Calculated properties

Q: What does HSEsol give for a titanium-for-hafnium substitution (Ti_Hf) (site 3 of 4) in C2Hf7N5 in I4/mmm (7.14% Ti) (remark: doubtful)?
A: The density of states within about 0.4 eV of the Fermi energy is 0.210 states/eV per atom.

Task: estimate the r2SCAN result for a neutral copper vacancy (V_Cu) (site 2 of 2) in Cu6PtZn in P4/mmm (32-atom cell).
Answer: mean outward relaxation of the nearest neighbours around the defect -0.026 Å and largest displacement magnitude among host-lattice atoms 0.049 Å

Task: estimate the r2SCAN result for the (010) surface of CuHgSI in Pna21 (12.5 Å film).
Answer: surface energy γ 0.26 J m⁻²

Task: estimate the PBEsol+D3(BJ) result for RbPO3 in P21/c.
Answer: theoretical minimum vertical band gap 5.216 eV

Task: estimate the vdW-DF-C09 result for a neutral iridium self-interstitial (Ir_i) in Ir2LaZr2 in I4/mmm (25-atom cell, from the pure elements) (remark: doubtful: it includes the strain energy of another functional's geometry).
Answer: E_form -0.34 eV

Q: What does PBEsol give for a neutral zinc antisite on the tantalum site (Zn_Ta) in Mn4TaZn in F-43m (24-atom cell, from the pure elements)?
A: The E_form is 2.22 eV.

Q: What does PBEsol give for a neutral antimony antisite on the selenium site (Sb_Se) in Cu3SbSe4 in P-43m (32-atom cell)?
A: The density of states within about 0.4 eV of the Fermi energy is 0.436 states/eV per atom.

Q: What does r²SCAN+SOC give for a tin-for-vanadium substitution (Sn_V) in C2N2Ti3V in P4/mmm (1 in 4)?
A: The density of states within about 0.4 eV of the Fermi energy is 0.399 states/eV per atom.

Q: What does MACE-MPA-0 (machine-learned potential) give for a platinum-for-palladium substitution (Pt_Pd) in Fe2PdRh in P4/mmm (1 in 8)?
A: The energy of substitution is -0.39 eV.

Q: What does r2SCAN give for a neutral Sb vacancy in Zr6BiSb in Pm-3 (32-atom cell, from the pure elements)?
A: The E_form is 4.66 eV.

Task: estimate the rVV10 result for IrNi3Se8 in P-3m1.
Answer: ΔE_f -0.26 eV atom⁻¹

Task: estimate the r2SCAN result for Ca2Cl3O2(010) in C2/m (8.0 Å film).
Answer: surface energy γ 0.41 J m⁻²

Task: estimate the PBEsol result for a neutral aluminum antisite on the gold site (Al_Au) (next to 4 Al, 6 Au, 3 Mg and 1 Sc) in Al2Au4MgSc in R-3m (32-atom cell).
Answer: density of states within about 0.4 eV of the Fermi energy 0.369 states/eV per atom

Task: estimate the PBEsol result for a neutral rhodium antisite on the magnesium site (Rh_Mg) in InMg3Rh3 in R-3m (28-atom cell).
Answer: density of states within about 0.4 eV of the Fermi energy 0.472 states/eV per atom

Task: estimate the r²SCAN+D3(BJ)+SOC result for a neutral Au vacancy in SrAuZn2Sn in I4mm (25-atom cell, from the pure elements).
Answer: E_form 1.53 eV

Task: estimate the HISS result for LiSe2Tb in R-3m.
Answer: theoretical E_gap 2.28 eV

Q: What does r2SCAN give for a neutral Sc-on-Cu antisite in Sc2ZrNiCu2Al3 in Amm2 (36-atom cell, from the pure elements)?
A: The E_form is 2.57 eV.

Task: estimate the r2SCAN result for Mg2S3TeZn2(010) in Cm (10.0 Å film).
Answer: ionization potential (IP) 6.08 eV

Task: estimate the HSE06 result for a chromium-for-manganese substitution (Cr_Mn) (5-fold site) in Mn4N3 in I4/mmm (1 in 20).
Answer: net magnetic moment of the simulation cell (spin only) 1.702 Bohr magnetons and maximum local spin moment 3.786 Bohr magnetons

Task: estimate the optB88-vdW result for Ca6IrSr2(111) in Fm-3m (13.0 Å film) (remark: doubtful: it includes the strain energy of another functional's geometry).
Answer: surface energy γ 0.52 J m⁻²

Q: What does mBEEF give for AuC2Rb(110) in P4/mmm (12.6 Å film) (remark: doubtful: it includes the strain energy of another functional's geometry)?
A: The surface energy γ is 0.16 J m⁻².

Task: estimate the HISS result for Fe substituting for V in a sheet of VPdTe4 (1 in 6) (remark: doubtful: this k-mesh is coarse for a metal).
Answer: vacuum work function 4.90 eV

Task: estimate the PBEsol result for O substituting for C in V2AlC MAX phase in P63/mmc (1 in 8).
Answer: energy of substitution -2.02 eV

Q: What does LDA give for the (100) surface of SrAg4 in I4/mmm (6.4 Å film)?
A: The vacuum work function is 3.85 eV.

Q: What does r2SCAN give for a zirconium-for-scandium substitution (Zr_Sc) in CuGe2Pt3Sc3 in P31m (1 in 9)?
A: The energy of substitution is 0.29 eV.

Task: estimate the HSE06 result for a chlorine-for-sulfur substitution (Cl_S) (next to 2 Cd and 2 Mg) in Cd3MgS4 in P-4m2 (1 in 16).
Answer: theoretical largest energy gap near the Fermi level 2.317 eV and theoretical occupied-unoccupied gap 0.000 eV

Task: estimate the r2SCAN result for Co7Ge6Zr4 in Im-3m.
Answer: unit-cell parameter a 7.825 Å

Task: estimate the HSE06+D3(BJ) result for a sheet of TaWO4 in Cm (1 layer).
Answer: vacuum work function 7.51 eV

Task: estimate the r²SCAN+D3(BJ)-ATM+SOC result for Mo5Ta(10-10) in P-3m1 (3.9 Å film).
Answer: theoretical E_gap 0.00 eV

Experimentally, bulk Cu3Pt (disordered fcc (A1), Fm-3m) has a band gap of 0 eV (metallic, no gap).
Task: estimate the GAM result for Cu3Pt(100) in I4/mmm (3.7 Å film).
Answer: theoretical E_gap 0.00 eV

Q: What does MS0 give for Cl4MgTl2(010) in C2/m (9.5 Å film) (remark: doubtful: it includes the strain energy of another functional's geometry)?
A: The surface energy γ is 0.17 J m⁻².

Task: estimate the HSE06 result for AlIn2Zr(100) in I4/mmm (8.2 Å film).
Answer: vacuum work function 4.17 eV